compound  symmetry  case  functional  remark  result
NbRuCuAl  F-43m  -  r2SCAN meta-GGA  -  volume 14 Å³/atom
Fe2Pd  Cmmm  -  r2SCAN meta-GGA  doubtful: it relaxed to a cell whose proportions differ from the given one's by over 8%; without LO-TO splitting  highest zone-center phonon frequency 264 cm-1
Ge2Si  Imma  -  MACE-MPA-0 (machine-learned potential)  -  volume 22 Å³/atom
FrAlO2  Fd-3m  -  DFT (PBEsol)  -  static dielectric constant 13
MgCd3Ge2O8  R-3m  -  PET-OMat-S+D3(BJ) (machine-learned potential)  -  lowest optical phonon at the zone centre (negative if imaginary) 60.35 cm⁻¹; mean lattice thermal conductivity at 300 K 6.878 W/(m K); lattice thermal conductivity across the c axis at 300 K 5.660 W/(m K); lattice thermal conductivity along the c axis at 300 K 9.313 W/(m K); mean lattice thermal conductivity at 300 K with a single isotope of each element 7.039 W/(m K)
Sc3IrPt2  C2/m  -  HISS  -  computed band gap 0.0 eV
NiCu4  I4/m  -2.4% biaxial strain in the (001) plane  optPBE-vdW  -  volume 12 Å³/atom
KSeO2F  P21/m  +0.8% uniaxial strain along [100]  GW (G₀W₀@r²SCAN)  -  computed band gap 7.1 eV
ZnPbSn2P3Sb  P1  -  DFT-LDA  -  formation energy 0.1 eV/atom
MnCoNi3  Cm  -  DFT (PBEsol)  -  bulk modulus 191 GPa
Ni5Al3  Cmmm  -  HSE12s  without LO-TO splitting  highest zone-center phonon frequency 406 cm-1
BiInSb2Se6  R3m  -  HSE06+D3(BJ)  -  computed band gap 0.7 eV
CaAuSi  P4/nmm  -  vdW-DF-cx  -  formation energy -0.5 eV/atom
HfTi3Si2C6  P3m1  +1.5% biaxial strain in the (0001) plane  r²SCAN-L  -  volume 13 Å³/atom
MoPd4  I4/m  +3% biaxial strain in the (001) plane  DFT-LDA  -  density of states within about 0.2 eV of the Fermi level 0.767 states/eV per atom; energy relative to the unstrained cell 19.66 meV/atom; mean in-plane stress, positive in tension 6.933 GPa
SrMn2P2  P-3m1  -  MVS  -  density of states within about 0.2 eV of the Fermi level 0.703 states/eV per atom; spin polarisation near the Fermi level -29.22 %; largest spin moment on one atom 2.801 μB